Task: estimate the GGA-PBEsol result for BeCd4Se3Te2 (space group Imm2) (at 1 GPa) (remark: without LO-TO splitting).
Answer: highest phonon wavenumber at q = 0 (without LO–TO splitting) 442 cm-1

Q: What does PET-OMat-S (machine-learned potential) give for NaLi3TiS4 (space group P-43m)?
A: The compression modulus is 23 GPa.

Task: estimate the HSEsol result for Al3TaO7 (space group C2221) (remark: doubtful).
Answer: hole conductivity effective mass (directional harmonic mean) 2.673 m_0

Q: What does PET-OMat-S (machine-learned potential) give for Al3PAsSb (space group C222, #21) (uniaxial strain ε = -1% along [010])?
A: The mean κ_lat (T = 300 K) is 21.09 W/mK and the isotopically pure lattice thermal conductivity κ_pure at 300 K, averaged over x, y and z is 21.36 W/mK.

Q: What does r²SCAN give for tetragonal BaO2 (space group I4/mmm) (+4.5% shear strain between [001] and [110])?
A: The computed E_gap is 2.7 eV.

Task: estimate the HSE result for Sr2Pd (space group I4/mmm, #139).
Answer: Debye temperature from elastic constants 164.7 K

Task: estimate the PBEsol+D3 result for ordered Sr0.25Ba0.75S (space group Cmmm, #65).
Answer: average volume per atom 30 Å^3/atom

Q: What does TM give for YSc2InN4 (space group Pmmm) (+1.5% biaxial strain in the (010) plane)?
A: The computed min. direct gap is 0.726 eV.

Task: estimate the HISS result for TiCoSi (space group P-62m, #189) (uniaxial strain ε = +2.4% along [11-20]) (remark: without LO-TO splitting).
Answer: highest phonon wavenumber at q = 0 (without LO–TO splitting) 474 cm-1

Task: estimate the TM result for Ti4S5 (space group I4/m, #87).
Answer: D(E) averaged from about 0.2 eV below to about 0.2 eV above E_F 0.684 states/eV per atom

Task: estimate the r2SCAN+D3(BJ) result for TaNbAs2O10 (space group Amm2).
Answer: wavenumber of the lowest-lying optical phonon at the Brillouin zone centre (negative if imaginary) 53.74 cm-1, relative permittivity ε_r (electronic contribution, averaged over directions) 3.587 and zero-frequency electronic refractive index (directional average) 1.894

Task: estimate the HSE result for fluorite-type PtSn2 (space group Fm-3m) (+1.2% biaxial strain in the (110) plane).
Answer: D(E) averaged from about 0.2 eV below to about 0.2 eV above E_F 0.280 states/eV per atom, Fermi velocity averaged over the Fermi surface 10.42 10⁵ m/s, total energy per atom referenced to zero strain 3.003 meV atom⁻¹ and direction-averaged in-plane stress σ_ip (positive for tension) 1.845 GPa

Q: What does HSE give for IrNiCuAl3 (space group P4mm, #99)?
A: The wavenumber of the lowest-lying optical phonon at the Brillouin zone centre (negative if imaginary) is 106.8 cm-1.

Task: estimate the HSE result for TaVNbRu (space group P4mm, #99).
Answer: computed E_gap 0.0 eV

Task: estimate the HSE result for Na2PbCdCl6 (space group R3) (+0.5% uniaxial strain along [1-100]).
Answer: computed E_gap 4.6 eV

Task: estimate the r2SCAN+rVV10 result for TaSn2S2Se4 (space group P3m1).
Answer: E_form -0.6 eV per atom

Task: estimate the PET-OMat-S (machine-learned potential) result for HfTi2N2 (space group Immm, #71) (7.5 GPa) (remark: without LO-TO splitting).
Answer: highest phonon wavenumber at q = 0 (without LO–TO splitting) 623 cm-1

Q: What does PET-MAD-S 1.6 (machine-learned potential) give for Cu2CdPbS2Se2 (space group C2, #5) (applied [010]–[100] shear of +3.6%)?
A: The total energy per atom referenced to zero strain is 2.567 meV atom⁻¹ and the shearing stress is 0.965 GPa.

Task: estimate the GGA-PBEsol result for La2Ta3NbIr4 (space group C222, #21).
Answer: compression modulus 167 GPa

Task: estimate the HSE result for Ga3Al2PAs4 (space group R3m) (-1.6% uniaxial strain along [11-20]) (remark: without LO-TO splitting).
Answer: highest phonon wavenumber at q = 0 (without LO–TO splitting) 392 cm-1

Q: What does r²SCAN give for NiAu3 (space group P6_3/mmc, #194)?
A: The ρ_ab (phonon-limited, 300 K) is 5.596 μΩ·cm, the c-axis electron-phonon resistivity at 300 K is 6.334 μΩ·cm, the λ is 0.155 and the electron mean free path (EMFP) at 300 K is 17.75 nm.

Q: What does SevenNet-l3i5 (machine-learned potential) give for Ba2In2O5 (space group P4/mmm, #123)?
A: The E_form is -2.0 eV per atom.

Q: What does r²SCAN give for IrPdCuAl (space group F-43m, #216) (uniaxial strain ε = +0.5% along [110])?
A: The D(E) averaged from about 0.2 eV below to about 0.2 eV above E_F is 0.356 states/eV per atom, the Fermi velocity averaged over the Fermi surface is 5.735 10⁵ m/s, the total energy per atom referenced to zero strain is 0.226 meV atom⁻¹ and the uniaxial tensile stress (negative in compression) is 1.101 GPa.

Task: estimate the mBEEF result for MgCdZn2Te4 (space group P-42m, #111).
Answer: average electron effective mass 0.13 m_0